Computed values

MgZnSe2 in P-4m2, #115, Sb atom occupying a Se lattice site (Sb_Se), chemically ordered alloy by DD-RSH-CAM → d_NN(Sb–Se) at q = +3 2.58 angstrom, off-center displacement of Sb (charge state +3) 1.72 angstrom, d_NN(Sb–Zn) at q = +1 2.65 angstrom, off-center displacement of Sb (charge state +1) 0.62 angstrom, d_NN(Sb–Zn) at q = 0 2.59 angstrom, off-center displacement of Sb (charge state 0) 0.12 angstrom